Computed values

[r²SCAN+rVV10] CdSe(110) (F-43m) deposited on BaHfN2(001) (P4/nmm): work of interfacial separation = 0.741 J/m2, shortest nearest-neighbour distance across the interface = 2.16 Å, interfacial dipole shift = 2.52 eV
[r²SCAN+rVV10] Hf2Ge(101) (I4/mcm) deposited on MgAl2C2(10-11) (P-3m1) (remark: this method failed a lab check: work of separation): work of interfacial separation = 2.04 J/m2
[r²SCAN+rVV10] K3Bi(0001) (P63/mmc) deposited on Cs2ZrCl6(111) (Fm-3m), fit 2: work of interfacial separation = 0.271 J/m2, shortest nearest-neighbour distance across the interface = 3.01 Å, interfacial dipole shift = -0.790 eV
[r²SCAN+rVV10] CeO2(111) (Fm-3m) deposited on CaMg2As2(0001) (P-3m1): work of interfacial separation = 0.860 J/m2, shortest nearest-neighbour distance across the interface = 2.03 Å, interfacial dipole shift = 0.606 eV
[r²SCAN+rVV10] ScNiSb(100) (F-43m) deposited on Si(100) (Fd-3m): work of interfacial separation = 2.15 J/m2, shortest nearest-neighbour distance across the interface = 2.19 Å, interfacial dipole shift = -1.04 eV
[r²SCAN+rVV10] TaB(010) (Cmcm) deposited on CoSi(110) (P213): work of interfacial separation = 4.63 J/m2, shortest nearest-neighbour distance across the interface = 2.26 Å, work function difference (TaB minus CoSi) = -0.589 eV
[r²SCAN+rVV10] Pt5Se4(001) (P21/c) deposited on CdZnTe2(100) (P-4m2) [zincblende (110)] (remark: this method failed a lab check: work of separation): work of interfacial separation = 0.735 J/m2
[r²SCAN+rVV10] P21/c La2SiO5(10-1) on Fm-3m KF(100): work of interfacial separation = 0.443 J/m2, shortest nearest-neighbour distance across the interface = 2.43 Å, interfacial dipole shift = 2.21 eV
[r²SCAN+rVV10] Cs(110) (Im-3m) deposited on W(110) (Im-3m): work of interfacial separation = 0.959 J/m2, shortest nearest-neighbour distance across the interface = 3.41 Å, work function difference (Cs minus W) = -2.89 eV
[r²SCAN+rVV10] Pbca ZnAs(100) on P21/c TaON(100): work of interfacial separation = 1.03 J/m2, shortest nearest-neighbour distance across the interface = 2.02 Å, interfacial dipole shift = -0.0876 eV
[r²SCAN+rVV10] BeSe(110) (F-43m) deposited on La2O3(01-11) (P-3m1): work of interfacial separation = 0.809 J/m2, shortest nearest-neighbour distance across the interface = 1.49 Å, interfacial dipole shift = 1.60 eV
[r²SCAN+rVV10] TiCoSb(100) (F-43m) deposited on BaSnO3(100) (Pm-3m), fit 2: work of interfacial separation = 2.29 J/m2, shortest nearest-neighbour distance across the interface = 1.84 Å, interfacial dipole shift = 0.255 eV